Calculated properties

We ran r2SCAN on the Sn_Sb defect in In₄P₂AsSb in P-4m2 (substitution level 1/4) (remark: doubtful) and found that its total spin magnetic moment of the cell is 0.259 Bohr magnetons and its largest atomic spin magnetic moment is 0.059 Bohr magnetons.
We ran DD-RSH-CAM on H substituting for O (site 5 of 5) in BaTiO3 in C2221 (1 in 18) (remark: doubtful) and found that its total spin magnetic moment of the cell is 0.500 Bohr magnetons and its largest atomic spin magnetic moment is 0.374 Bohr magnetons.
When the Ta_Ti defect in Fe₂TiO₅ (iron titanium oxide) in C2/c (substitution level 1/4) is calculated with r²SCAN+rVV10, the total spin magnetic moment of the cell is 0.962 Bohr magnetons and the largest atomic spin magnetic moment is 3.872 Bohr magnetons.
We ran r²SCAN+rVV10 on the Ca_La defect in LiLa₂FeO₆ (lithium lanthanum iron oxide) in R-3 (substitution level 1/8) (remark: not the ground state) and found that its total spin magnetic moment of the cell is 13 Bohr magnetons and its largest atomic spin magnetic moment is 2.409 Bohr magnetons.
When In substituting for Si (site 1 of 2) in two-layer pseudowollastonite (CaSiO3) in C2/c (1 in 6) is calculated with PBEsol, the total spin magnetic moment of the cell is 0.982 Bohr magnetons and the largest atomic spin magnetic moment is 0.174 Bohr magnetons.
We ran MS-PBEl on the Ni_Hg defect in zinc-blende HgTe (substitution level 1/16) (remark: doubtful: the moment doesn't fit the electron count, so bands are partly filled on this k-mesh) and found that its total spin magnetic moment of the cell is 1.24 Bohr magnetons and its largest atomic spin magnetic moment is 0.822 Bohr magnetons.
We ran RS-DDH on the Ta_Zr defect (next to 4 S and 2 Se) in ZrSSe in Pm (substitution level 1/8) (remark: doubtful) and found that its total spin magnetic moment of the cell is 0.500 Bohr magnetons and its largest atomic spin magnetic moment is 0.155 Bohr magnetons.
We ran rVV10 on the Va_W× defect (site 1 of 4) in ordered WS₀.₅Se₁.₅ in P3m1 (calculated in a cell of 48 atoms) (remark: doubtful: the moment doesn't fit the electron count, so bands are partly filled on this k-mesh) and found that its total spin magnetic moment of the cell is 0.644 Bohr magnetons and its largest atomic spin magnetic moment is 0.092 Bohr magnetons.
We ran LDA on a neutral P vacancy in Ga4PAs3 in P-4m2 (32-atom cell) (remark: doubtful) and found that its total spin magnetic moment of the cell is 0.268 Bohr magnetons and its largest atomic spin magnetic moment is 0.058 Bohr magnetons.
When the Hᵢ× defect in Cd₂Zn₅S₇ (cadmium zinc sulfide) in R3m (calculated in a cell of 42 atoms) is calculated with LDA (remark: doubtful: the moment doesn't fit the electron count, so bands are partly filled on this k-mesh), the total spin magnetic moment of the cell is 0.867 Bohr magnetons and the largest atomic spin magnetic moment is 0.285 Bohr magnetons.
When the Sb_Cd defect in Mg₂CdZnTe₄ (magnesium cadmium zinc telluride) in I-42m (substitution level 1/4) is calculated with PBEsol+D3(BJ) (remark: doubtful), the total spin magnetic moment of the cell is 0.234 Bohr magnetons and the largest atomic spin magnetic moment is 0.059 Bohr magnetons.
When the P_Se defect in Ag₃NO₃Se in R3c (substitution level 1/4) is calculated with rev-vdW-DF2, the total spin magnetic moment of the cell is 0.999 Bohr magnetons and the largest atomic spin magnetic moment is 0.183 Bohr magnetons.
We ran PBEsol+SOC on the Ir_Mg defect in MgSiO₃ post-perovskite in Cmcm (substitution level 1/6) and found that its total spin magnetic moment of the cell is 0.989 Bohr magnetons, its largest atomic spin magnetic moment is 0.701 Bohr magnetons and its largest orbital moment magnitude on any atom is 0.378 Bohr magnetons.
When the Ti_Bi defect (next to 3 Bi) in Bi₃Te₂S in P-3m1 (substitution level 1/18) is calculated with r²SCAN+D3(BJ) (remark: doubtful), the total spin magnetic moment of the cell is 0.335 Bohr magnetons and the largest atomic spin magnetic moment is 0.039 Bohr magnetons.
When the Va_Si× defect (site 2 of 2) in BaSr₂Mn₂Si₄O₁₄ in C2 (calculated in a cell of 46 atoms) is calculated with N12, the total spin magnetic moment of the cell is 14 Bohr magnetons and the largest atomic spin magnetic moment is 3.524 Bohr magnetons.
When the Cd_Co defect (site 2 of 2) in Co₂B₂O₅ in P-1 (substitution level 1/8) is calculated with PBEsol, the total spin magnetic moment of the cell is 21 Bohr magnetons and the largest atomic spin magnetic moment is 2.532 Bohr magnetons.